According to LAK on r²SCAN geometries, an O atom (bonded to 1 In, 1 Ga and 2 Zn; 2.61 Å from the defect) at an O vacancy holding one H (charge -1; as H on metal; the missing O was bonded to 2 Ga and 1 Zn; nearest metals Ga at 1.4 Å, Ga at 1.4 Å, Zn at 1.9 Å, Ga at 3.8 Å and In at 3.8 Å) in low-density non-crystalline InGaZnO4 (mass density 5.24 g/cm³) (remark: such values missed their lab check; a learned potential made the glass; metals trap two of the electrons, and in HSE06 such forms are almost never as stable as charge +1) has a quadrupole coupling C_Q of ¹⁷O of 2.31 MHz.